Simulation summary

We ran transition-state theory on r²SCAN+rVV10 (no better than guessing on published processes) on the initial uptake of bis(ethylcyclopentadienyl)ruthenium after the inhibitor acetic acid (100 Pa; a layer with a one-molecule gap in each cell wherever it stays, which leaves SiOCH with none) on clean Mo(110) vs. SiOCH modelled as methylated a-SiO$_{2}$ with 2.8 Si-CH$_{3}$/nm² and 1.4 OH/nm² (10 Pa precursor partial pressure) (remark: this method missed its lab check on sticking probabilities; first steps on ideal surfaces, not a film's selectivity; one patch of a glass that a learned potential made; the limits are for a further step that takes 1 s or no time; the slab may have a lower form; this approach missed its lab check on selectivity; uptake on SiOCH may be too high) and found that its lower bound on log10 of the ratio of uptake rates, Mo(110) to SiOCH, at 150 °C is 18.3 and its upper bound of log_10(r_Mo(110)/r_SiOCH), r = uptake rate, at 150 °C is 22.2.